Formula & Symmetry & System & Method & Remark & Result \\
\hline
NbFe2Si & Fm-3m & - & PBEsol+SOC & - & DOS near E_F (about ±0.2 eV) 0.743 states/eV per atom; largest on-site spin moment 0.571 μB; highest atom-resolved orbital moment m_L in absolute value 0.009 μB \\
Ti2Nb2CrN5 & R3m & - & MACE-MPA-0 (machine-learned potential) & - & E_f -1.18 eV per atom \\
Co6SiSb & P4/mmm & - & MACE-MPA-0 (machine-learned potential) & - & elastic modulus C44 97.83 GPa; Poisson's ratio (Hill) 0.338; longitudinal sound speed in the polycrystalline material 5.462 km s⁻¹; polycrystalline shear wave velocity 2.699 km s⁻¹; Debye characteristic temperature from elastic data 397.9 K \\
GaHgCl4 & P-1 & +2.4% uniaxial strain along [100] & r²SCAN+D3(BJ) & - & calculated band gap 3.13 eV \\
CuNiPdY3Si3 & P-6 & - & r2SCAN meta-GGA & - & DOS near E_F (about ±0.2 eV) 0.283 states/eV per atom \\
OsBa2P2 & I4/mmm & - & DFT-LDA & - & DOS near E_F (about ±0.2 eV) 0.539 states/eV per atom; degree of spin polarisation around E_F -31.17 %; largest on-site spin moment 0.350 μB \\
Cu3YP2 & P-3m1 & - & r²SCAN-L & - & E_f -0.59 eV per atom \\
Zn2Cs2SbP & P-6m2 & P-6m2 order with 0% unlike pairs & r2SCAN meta-GGA & - & lattice parameter a 4.363 Å; length of lattice vector c 11.89 Å; ρ 4.652 g/cm³; mean nearest-neighbor separation 2.949 Å \\
PbLaAlS4 & P21/m & - & r2SCAN meta-GGA & - & ρ 4.856 g/cm³; mean nearest-neighbor separation 2.424 Å; lattice parameter a 6.692 Å; length of lattice vector b 6.645 Å; length of lattice vector c 8.082 Å; conventional unit cell angle β 107.4 degrees \\
NiPd5Ge4 & Pm & +0.75% uniaxial strain along [100] & MACE-MPA-0 (machine-learned potential) & - & E_strain 0.075 meV/atom; uniaxial stress (+ tensile, − compressive) 0.209 GPa \\
Hg3ZnS2Se2 & P3m1 & - & Stillinger-Weber (force field) & - & frequency of the lowest Γ-point optical mode (negative values denote imaginary frequencies) 35.13 1/cm \\
ordered La2S0.5Se2.5 & Immm & - & HSE06 hybrid DFT & doubtful: it includes the strain energy of another functional's geometry & E_f -2.24 eV per atom \\
Pd7Zr & Fm-3m & at 3 GPa & optPBE-vdW & - & volume 15.7 Å³ per atom \\
SrMgAl4 & F-43m & - & OFR2 & - & volume 20.9 Å³ per atom \\
PdSc2Sb3 & P-4m2 & - & r2SCAN meta-GGA & - & volume 22.8 Å³ per atom \\
ReMo2SSe5 & Cm & - & DFT-LDA & - & DOS near E_F (about ±0.2 eV) 0.542 states/eV per atom \\